First-principles data

Calculations on an ordered monolayer of the amine C10H6F17N (R-NH2 → RNH2*, R = 1H,1H,2H,2H-perfluorodecyl) on bare Pt(111) (3.75 molecules per nm², 1 per cell) with BEEF-vdW on rev-vdW-DF2 geometries (remark: not checked against measurements) yield a reaction energy per molecule (from the uncoated surface and the gas, negative if favourable) of -1.47 eV and a work function of the uncoated surface of 5.91 eV.
Calculations on tetragonal (P42/nmc) HfO2 with Gd on 12.5% of the cation sites and compensating vacancies on 3.12% of the O sites (clamped to the polar phase's (001) plane at 0% biaxial strain, in its own lowest orientation, one quasi-random Hf28Gd4O62 cell) with r²SCAN (remark: the same calculation in r2SCAN+rVV10 missed its lab check; the tetragonal cell is distorted, and is tetragonal only on average) yield an energy relative to the polar Pca21 film of 4.0 meV per formula unit.
Calculations on Nb incorporated on the Y sublattice in rhombohedral YOF with r2SCAN with HSE06 band edges (remark: less sure for a partly filled d or f shell; the carriers may be the host's own; a charge may not be stable; the host's gap may be too narrow) yield a transition level above valence band (0/-2) of 6.12 eV, a transition level below conduction band (0/-2) of 0.52 eV, a transition level above valence band (-2/-3) of 6.31 eV and a transition level below conduction band (-2/-3) of 0.33 eV.
With HSE06 ΔSCF on r2SCAN+rVV10 geometries, we obtain for an F atom (bonded to Si; one of 2 alike) of intact adsorbed SiF2 on (OH + H)/Si(100)-(2×1) (one pair per dimer, all OH on one side of the row) (adsorbed at a surface density of 0.85 × 10¹⁴ per cm²) (remark: not checked against measurements; the surface is metastable, as it has a lower form; at best metastable, as a reacted form is lower) a core-level F 1s binding-energy shift (relative to F bonded to Si in gaseous SiF2) of -3.38 eV.
Calculations on the band of the Hf-F stretch of F bonded to Hf and Mo (3 modes per cell) at the reacting site after the step O-H* + MoF6 → O-MoF5* + HF on hydroxylated m-HfO₂(1̄11) with 2.3 terminal and 2.3 bridging OH groups per nm² (in-plane cell area of 1.3 nm²) with GGA-PBEsol (remark: other bonds also changed, which the equation doesn't show; the product may have lower forms) yield a mean length of the stretching bonds of 2.089 Å.
With r2SCAN+rVV10 with HSE06 band edges, we obtain for Hf on Bi's site in rhombohedral Bi2Te3 (R-3m) (remark: a further charge may be stable; this method missed its lab check) a highest stable charge of 1 e and a lowest stable charge of 0.00 e.
With r²SCAN, we obtain for an O vacancy near the interface of SiO₂ on Si-strained Si₀.₇₅Ge₀.₂₅(110) (2.6 Å deep in the a-SiO₂ layer measured from interface 2, bonded to 2 Si) (remark: one site in one model; one charge is only metastable; its rebonding leaves an atom further out short of a bond; the same calculation in HSE06 missed its lab check) a transition level above valence band of Si0.75Ge0.25 (+2/0) of -0.78 eV.
With RPBE//rev-vdW-DF2, we obtain for the reaction CH3CH2OH* → CH2CH2OH* + H* on Rh(111) precovered with 3.0 PF3 per nm² (1.01 nm² cell) (remark: not checked against measurements) a reaction energy (each species adsorbed separately) of 0.31 eV.